| crystal | space group | case | method | result |
|---|---|---|---|---|
| potassium niobium hydride KNbH₃ | Pm-3m | -1% biaxial strain in the (111) plane | PBE | calculated Eg 0.00 eV |
| Ag1 I1 O4 | I-42m | -1% biaxial strain in the (001) plane | HSE06+D3(BJ) | calculated minimum direct band gap 2.344 eV |